We ran r2SCAN on tetragonal Ba₃Bi₄Hf₄K₅O₂₄ in P4̄2m, tetragonal and found that its density is 7.29 g/cm3, its decomposition energy ΔEd (compound minus competing phases) is 13 meV/atom, its cohesive energy Ec is 5.18 eV per atom and its DOS at EF is 0.36 per eV per atom.
Experimentally, BeAl2O4 (Pnma) has a density of 3.76 g/cm³. When cubic beryllium aluminate in Fd3̄m, cubic is calculated with PBEsol, the density is 3.69 g/cm3 and the decomposition energy ΔEd (compound minus competing phases) is 51 meV/atom.
Experiment gives Bi2O3 (P21/c) a cohesive energy of 3.61 eV per atom (heats of formation). Experiment gives Bi2O3 (α, P21/c) a density of 9.4 g/cm³ (X-ray density). When Bi2O3 in C2 is calculated with r2SCAN, the density is 8.52 g/cm3, the decomposition energy ΔEd (compound minus competing phases) is 38 meV/atom and the cohesive energy Ec is 3.86 eV per atom.
When L12 Mg3In in Pm-3m is calculated with r2SCAN, the density is 3.51 g/cm3, the decomposition energy ΔEd (compound minus competing phases) is -7 meV/atom, the cohesive energy Ec is 1.99 eV per atom and the DOS at EF is 0.37 per eV per atom.
We ran r2SCAN on rhombohedral In₂O₂Y in R3̄m, rhombohedral and found that its density is 5.77 g/cm3, its decomposition energy ΔEd (compound minus competing phases) is 109 meV/atom, its cohesive energy Ec is 5.06 eV per atom and its DOS at EF is 0.16 per eV per atom.
We ran r2SCAN+rVV10 on rhombohedral SiTe₂Th₂ in R3̄m, rhombohedral and found that its density is 7.22 g/cm3, its decomposition energy ΔEd (compound minus competing phases) is 186 meV/atom and its cohesive energy Ec is 5.55 eV per atom.
We ran r2SCAN+D4 on rhombohedral AuBi₄Te₃ in R3̄m, rhombohedral and found that its density is 9.05 g/cm3, its decomposition energy ΔEd (compound minus competing phases) is 20 meV/atom and its DOS at EF is 0.26 per eV per atom.
When KCu9 in P-31m is calculated with r2SCAN+rVV10, the density is 6.35 g/cm3, the decomposition energy ΔEd (compound minus competing phases) is 155 meV/atom, the cohesive energy Ec is 3.66 eV per atom and the DOS at EF is 0.34 per eV per atom.
When K3TaTe4 in Pmn21 is calculated with r2SCAN+rVV10, the density is 4.17 g/cm3, the decomposition energy ΔEd (compound minus competing phases) is 25 meV/atom and the cohesive energy Ec is 3.56 eV per atom.
When tetragonal In₅Te₂Zr₂ in I4/mmm, tetragonal (spin-restricted) is calculated with r2SCAN+rVV10, the density is 7.41 g/cm3, the cohesive energy Ec is 3.74 eV per atom and the DOS at EF is 0.356 per eV per atom.
When trigonal AsPd₆Pt₃Te₁₇ in P3m1, trigonal is calculated with r2SCAN, the density is 8.60 g/cm3, the decomposition energy ΔEd (compound minus competing phases) is 22 meV/atom, the cohesive energy Ec is 3.43 eV per atom and the DOS at EF is 0.41 per eV per atom.
We ran r2SCAN on Mn4SiB4 in Immm and found that its density is 5.90 g/cm3, its decomposition energy ΔEd (compound minus competing phases) is 55 meV/atom, its cohesive energy Ec is 5.07 eV per atom and its DOS at EF is 0.29 per eV per atom.
We ran r2SCAN+U on PbCu2O4 in P4/mnc and found that its density is 6.68 g/cm3 and its decomposition energy ΔEd (compound minus competing phases) is 199 meV/atom.
When tetragonal Hf₁₅Sb₁₆Y₁₆ in I4̄2m, tetragonal (spin-restricted) is calculated with r2SCAN, the density is 8.41 g/cm3, the cohesive energy Ec is 5.14 eV per atom and the DOS at EF is 0.76 per eV per atom.
When rhombohedral Al₉Mg₂Nb₂Sc₂Zr₄ in R3̄m, rhombohedral is calculated with r2SCAN, the density is 4.41 g/cm3, the decomposition energy ΔEd (compound minus competing phases) is 32 meV/atom, the cohesive energy Ec is 4.62 eV per atom and the DOS at EF is 0.45 per eV per atom.
When orthorhombic BeF₆Zr in Pnma, orthorhombic is calculated with PBEsol, the density is 3.43 g/cm3.
We ran r2SCAN+rVV10 on orthorhombic cesium tetrathiomolybdate in Pnma, orthorhombic and found that its density is 3.55 g/cm3 and its cohesive energy Ec is 4.03 eV per atom.
When rhombohedral CeO₄Th in R3̄m, rhombohedral is calculated with r2SCAN, the density is 8.60 g/cm3, the decomposition energy ΔEd (compound minus competing phases) is 9 meV/atom and the cohesive energy Ec is 7.49 eV per atom.
When triclinic H₃Mo₁₆Ta₂Te₂₄ in P1̄, triclinic is calculated with r2SCAN, the density is 7.36 g/cm3, the decomposition energy ΔEd (compound minus competing phases) is 19 meV/atom and the DOS at EF is 0.38 per eV per atom.
We ran r2SCAN+U on cubic O₇Ti₂Tl₂ in Fd3̄m, cubic and found that its density is 7.85 g/cm3, its decomposition energy ΔEd (compound minus competing phases) is 78 meV/atom and its DOS at EF is 0.03 per eV per atom.
We ran r2SCAN+rVV10 on trigonal In₂K₂La₅Te₆ in P3̄m1, trigonal and found that its density is 5.55 g/cm3, its decomposition energy ΔEd (compound minus competing phases) is -14 meV/atom, its cohesive energy Ec is 4.46 eV per atom and its DOS at EF is 0.14 per eV per atom.
When orthorhombic As₉Ge₁₁ in Pnnm, orthorhombic is calculated with r2SCAN, the density is 3.22 g/cm3, the decomposition energy ΔEd (compound minus competing phases) is 28 meV/atom and the cohesive energy Ec is 3.45 eV per atom.
We ran r2SCAN+rVV10 on GaAlSb2 in Pmn21 and found that its density is 4.90 g/cm3, its decomposition energy ΔEd (compound minus competing phases) is 3 meV/atom and its cohesive energy Ec is 3.31 eV per atom.
We ran r2SCAN+U on trigonal Cs₃HfMo₂O₂₄S₆ in P3, trigonal and found that its density is 3.80 g/cm3.
We ran r2SCAN+rVV10 on trigonal AsGeInO₆ in P312, trigonal and found that its density is 6.35 g/cm3, its decomposition energy ΔEd (compound minus competing phases) is -13 meV/atom and its cohesive energy Ec is 4.75 eV per atom.
When orthorhombic NbO₆PtY in Pna2₁, orthorhombic is calculated with r2SCAN, the density is 7.25 g/cm3, the decomposition energy ΔEd (compound minus competing phases) is 56 meV/atom and the cohesive energy Ec is 6.16 eV per atom.
We ran r2SCAN on B3AsO6 in Pa-3 and found that its density is 2.01 g/cm3, its decomposition energy ΔEd (compound minus competing phases) is 27 meV/atom and its cohesive energy Ec is 6.05 eV per atom.
When orthorhombic FeSi₂Zr in Pbam, orthorhombic is calculated with r2SCAN, the density is 5.82 g/cm3, the decomposition energy ΔEd (compound minus competing phases) is 38 meV/atom, the cohesive energy Ec is 5.53 eV per atom and the DOS at EF is 0.47 per eV per atom.
We ran r2SCAN on orthorhombic As₂O₉Zr₂ in Cmce, orthorhombic and found that its density is 4.22 g/cm3, its decomposition energy ΔEd (compound minus competing phases) is 8 meV/atom and its cohesive energy Ec is 5.70 eV per atom.
When Cs3GaCrN4 in Pnna is calculated with r2SCAN, the density is 4.95 g/cm3, the decomposition energy ΔEd (compound minus competing phases) is 89 meV/atom and the cohesive energy Ec is 3.41 eV per atom.
When orthorhombic BaHfS₂Se in Pnma, orthorhombic is calculated with r2SCAN, the density is 5.94 g/cm3, the decomposition energy ΔEd (compound minus competing phases) is 29 meV/atom and the cohesive energy Ec is 5.43 eV per atom.
Experimentally, WO3 (triclinic, P-1) has a density of 7.27 g/cm³. We ran r2SCAN+U+rVV10 on monoclinic tungsten trioxide in P2₁/c, monoclinic and found that its density is 7.57 g/cm3 and its decomposition energy ΔEd (compound minus competing phases) is -64 meV/atom.